Calculations on Tl4SrTe3 in I4/mcm with HSE06 yield a calculated minimum direct band gap of 1.03 eV and a calculated fundamental gap including spin–orbit effects of 0.35 eV.
Calculations on NH4MgF3 in I4/mcm with r²SCAN yield an incompressibility of 75 GPa.
Calculations on the (11-22) facet of hexagonal Y-Sc compound YSc2 in P6/mmm with r²SCAN yield a surface energy σ of 1.2 J/m2.
Calculations on Sc3TiC2 in R-3m with r²SCAN yield a volume of 16 Å³/atom.
With HSE06, we obtain for ZnGa4As4S in R3m an E_f of -0.5 eV per atom.
With r²SCAN, we obtain for rhombohedral AlZr4S8 (aluminum zirconium sulfide) in R-3m a volume of 21 Å³/atom.
With r²SCAN, we obtain for rhombohedral Li2Zr4O3 (lithium zirconium oxide) in R-3m a ρ_calc of 5.85 g/cm³, a formation energy ΔEcp relative to the most competing phases of 97 meV atom⁻¹, an E_coh per atom of 5.72 eV per atom and a Fermi-level density of states of 0.21 per eV per atom.
With r²SCAN, we obtain for the (100) facet of cubic Ac3GaO (actinium gallium oxide) in Pm-3m an electron work function of 2.5 eV.